Compound; Symmetry; System; Functional; Result
Ca3PI3; I4132; temp. 600 K; r²SCAN+rVV10; "median mean free path of heat-carrying phonons 21 nm; median phonon scattering time for heat-carrying modes 13 ps"
NZP-type RbZr2(PO4)3; -; temp. 300 K; DFT-r2SCAN; "median mean free path of heat-carrying phonons 2.7 nm; median phonon scattering time for heat-carrying modes 1.2 ps"
Y2Co(SO4)2(TeO3)2; P-1; temp. 300 K; r²SCAN+U; "median mean free path of heat-carrying phonons 17 nm; median phonon scattering time for heat-carrying modes 6.7 ps"
heidornite (Na2Ca3B5O8(SO4)2(OH)2Cl); -; temp. 300 K; DFT-r2SCAN; "median mean free path of heat-carrying phonons 9.2 nm; median phonon scattering time for heat-carrying modes 3.0 ps"
K2B12H12; Fm-3; temp. 300 K; DFT-r2SCAN; "median mean free path of heat-carrying phonons 5.5 nm; median phonon scattering time for heat-carrying modes 2.0 ps"
Bi2Cu5B4O14; P-1; at 300 K; DFT-r2SCAN; "median mean free path of heat-carrying phonons 21 nm; median phonon scattering time for heat-carrying modes 8.8 ps"
CsPbPO4; Pnma; temp. 300 K; DFT-r2SCAN; median mean free path of heat-carrying phonons 4.8 nm
AgZnPO4; P21/c; at 300 K; DFT-r2SCAN; "median mean free path of heat-carrying phonons 8.2 nm; median phonon scattering time for heat-carrying modes 4.5 ps"
Mg3P2; Ia-3; temp. 600 K; DFT-r2SCAN; "median mean free path of heat-carrying phonons 37 nm; median speed of heat-carrying phonons 3.5 km s⁻¹; median phonon scattering time for heat-carrying modes 8.7 ps"
barytocalcite BaCa(CO3)2; -; temp. 300 K; DFT-r2SCAN; median mean free path of heat-carrying phonons 8.9 nm
CuInO(PO4); Pnma; temp. 600 K; DFT-r2SCAN; "median mean free path of heat-carrying phonons 18 nm; median phonon scattering time for heat-carrying modes 4.1 ps"
MnP4O11; P21/c; temp. 300 K; r²SCAN+U; "median mean free path of heat-carrying phonons 3.1 nm; median speed of heat-carrying phonons 1.7 km s⁻¹; median phonon scattering time for heat-carrying modes 1.9 ps"
SO3; P21/c; temp. 300 K; r²SCAN+rVV10; "median mean free path of heat-carrying phonons 5.0 nm; median phonon scattering time for heat-carrying modes 1.8 ps"
Ce2(CN2)NCl; Cmmm; at 600 K; DFT-r2SCAN; "median mean free path of heat-carrying phonons 7.7 nm; median phonon scattering time for heat-carrying modes 3.2 ps"
Sc2(CN2)3; R-3c; at 600 K; DFT-r2SCAN; "median mean free path of heat-carrying phonons 16 nm; median phonon scattering time for heat-carrying modes 4.5 ps"
Ca3Al2Ge3O12 garnet; -; temp. 300 K; DFT-r2SCAN; "median mean free path of heat-carrying phonons 95 nm; median speed of heat-carrying phonons 4.4 km s⁻¹; median phonon scattering time for heat-carrying modes 23 ps"
Na3Ni(CO3)(PO4); P21/m; temp. 300 K; r²SCAN+U; "median mean free path of heat-carrying phonons 13 nm; median phonon scattering time for heat-carrying modes 3.7 ps"
Hf(SO4)2; Pnma; temp. 300 K; DFT-r2SCAN; "median mean free path of heat-carrying phonons 7.4 nm; median phonon scattering time for heat-carrying modes 3.0 ps"